DFT results

zirconium palladium silicide (ZrPdSi) (space group Pnma)
functional: r2SCAN meta-GGA
shear modulus: 98 GPa
Young's modulus: 246 GPa

cobalt osmium silicide (Co<sub>3</sub>Os<sub>2</sub>Si) (space group P6<sub>3</sub>/mmc)
functional: r2SCAN meta-GGA
shear modulus: 141 GPa
Young's modulus: 364 GPa